formula  space group  method  formation enthalpy [eV/atom]
Ta3MoVC5  R3m, No. 160  PET-OMat-S (machine-learned potential)  -0.44